Simulation summary

GGA-PBEsol gives Co4NiCu2 (C2/m) a total magnetic moment per atom of 1.00 μB/atom.
SG4 predicts that a (11-20)-oriented surface of CaMgAu4In2 intermetallic (R-3m) (film 11.9 angstroms in thickness) has an E_vac − EF of 3.96 eV.
BEEF-vdW predicts that the (10-10) surface of Y3AgAl3Ge2 (P-62m) (18.1 Å film) (remark: doubtful: it includes the strain energy of another functional's geometry) has a surface energy of 1.14 J/m2.
HSE gives Cr2Fe intermetallic (Fmmm) a D(E) averaged from about 0.2 eV below to about 0.2 eV above EF of 0.449 states/eV per atom, a spin polarisation in the vicinity of the Fermi level of 16.15 % and a max. atomic spin moment ms of 2.969 μ_B.
r²SCAN+rVV10 gives an isolated sheet of HfSeTe (P-3m1) (thickness of 3 layers) a conduction band minimum below the vacuum level of 4.83 eV.
optB88-vdW predicts that SnHg3S4 (I-42m) has an average electron effective mass of 0.30 m₀.
GGA-PBEsol gives the Pd_Al defect in zinc-blende aluminum phosphide (sublattice concentration 1/27) (remark: doubtful) a net spin magnetic moment per cell of 0.242 μ_B and a max. atomic spin moment ms of 0.051 μ_B.
GGA-PBEsol predicts that an isolated sheet of Mo2Se3Te (remark: doubtful) has a conduction band minimum below the vacuum level of 4.03 eV.